First-principles data

Within r²SCAN, β-Ga<sub>2</sub>O<sub>3</sub> (space group C2/m) doped with 9.5×10²⁰ cm⁻³ Ce substituting for 2.5% of the Ga (periodic array of neutral dopants, site beside 6 O, at the undoped r2SCAN lattice, no spin-orbit coupling) (remark: not checked against measurements; dopant states pin the Fermi level, so the carrier count is an estimate) is found to have a mean energy of the second-lowest majority-spin Ce f level in the conduction band (above the valence band edge) of 5.03 eV, a bottom of the second-lowest majority-spin Ce f level in the conduction band (above the valence band edge) of 4.73 eV, a top of the second-lowest majority-spin Ce f level in the conduction band (above the valence band edge) of 5.28 eV, a filling of the second-lowest majority-spin Ce f level in the conduction band of 0.0 % and a share on Ce of the second-lowest majority-spin Ce f level in the conduction band of 90 %.
Ce-doped β-Ga<sub>2</sub>O<sub>3</sub> (C2/m, 4.17% of Ga sites substituted, 1.6×10²¹ cm⁻³) (periodic array of neutral dopants, site beside 6 O, at the undoped r2SCAN lattice, site symmetry m, no spin-orbit coupling) was studied in r²SCAN (remark: not checked against measurements; dopant states pin the Fermi level, so the carrier count is an estimate), where its mean energy of the second-lowest majority-spin Ce f level in the conduction band (above the valence band edge) equals 5.13 eV, its bottom of the second-lowest majority-spin Ce f level in the conduction band (above the valence band edge) equals 4.74 eV, its top of the second-lowest majority-spin Ce f level in the conduction band (above the valence band edge) equals 5.39 eV, its filling of the second-lowest majority-spin Ce f level in the conduction band equals 0.0 % and its share on Ce of the second-lowest majority-spin Ce f level in the conduction band equals 91 %.